DFT results

At the vdW-DF level, AlRuNbMg (F$\bar{4}$3m) shows an arithmetic mean of the Voigt and Reuss shear moduli of 59.89 GPa, a modulus of elasticity (Hill average) of 157.7 GPa, an elastic constant C$_{11}$ of 184.0 GPa, an elastic constant C$_{12}$ of 122.9 GPa and an elastic constant C$_{44}$ of 93.70 GPa. At the r2SCAN level, ReNiSr$_{2}$O$_{6}$ (Fm$\bar{3}$m) shows an average DOS within approximately ±0.2 eV of the Fermi level of 0.458 states/eV per atom, a spin polarization ratio near the Fermi energy of 100 % and a largest atomic spin magnetic moment of 1.712 μB. According to PBEsol, VNb$_{2}$N$_{3}$ (R32) (+1.6% uniaxial deformation along [1$\bar{1}$00]) has a volume of 10 Å^3/atom. At the r2SCAN level, Hg3RbNa2BiAs (P3m1) shows a mass density of 6.816 g/cm3, a mean nearest-neighbour distance of 3.031 Å, a length of lattice vector a of 5.069 Å, a lattice parameter c of 11.14 Å and a mean Hg-site bond distance (CN = 11) of 3.390 Å. According to SOGGA, Li$_{4}$SiGeS$_{6}$ (Cm) ((001) plane strained biaxially by +3%, remaining dimensions unchanged) has a strain energy of 8.505 meV/atom and a mean in-plane stress σ$_{∥}$ (positive = tensile) of 2.353 GPa. According to rSCAN, FeZnRbCsH$_{6}$ (P3m1) has a CBM effective mass of 1.75 m_0. At the PBEsol+SOC level, LuB12 (Fm-3m) shows a volume of 8 Å^3/atom. At the mBEEF level, HgMgBa$_{2}$As$_{4}$ (I$\bar{4}$m2) (remark: doubtful: it includes the strain energy of another functional's geometry) shows a ΔH$_{f}$ of -0.8 eV per atom.